Simulation summary

| Compound | Symmetry | Method | Result | experiment |
|---|---|---|---|---|
| SnBr4 | P2_1/c, No. 14 | r2SCAN+rVV10 | ΔEf -0.7 eV atom⁻¹ | formation enthalpy -377.4 kJ/mol (298 K) |
| Ga3AlSbAs3 | P63mc | r2SCAN+rVV10 | cell volume per atom 24 A^3/atom | - |
| CeZr2Mo6 | P-3m1 | DFT (PBE) | ΔEf 0.0 eV atom⁻¹ | - |
| Pt overlayer on Co/Ru(0001) (−1% applied strain, 400 °C, 10000 Pa) | - | RPBE | lowest ΔE for place exchange with the second layer 0.42 eV; E_act for O + H 0.50 eV; activation energy for OH + H 0.13 eV | - |
| 2% tensile-strained CH3/Ge4Si2/Br with a sheet electron concentration ns = 20×10¹² cm⁻² | - | VASP (PBE, rigid bands) | electric-field-induced band gap shift 82 meV; gate-stack CET 1.75 nm | - |
| BaPdAl | P6_3/mmc, No. 194 | r2SCAN meta-GGA | magnetic moment 0.1 μB per atom | - |
| Rh2(ADC)2(DABCO) MOF (H2ADC = acetylenedicarboxylic acid) | - | Our DFT code (PBE-D3) | CF4 binding energy 19.3 kJ mol⁻¹; density 1.09 g/cm3; largest cavity diameter (LCD) 6.99 Å; pore-limiting diameter (PLD) 5.7 Å | - |
| InBF4 | Pnma, No. 62 | r2SCAN+rVV10 | magnetic moment 0.0 μB per atom | - |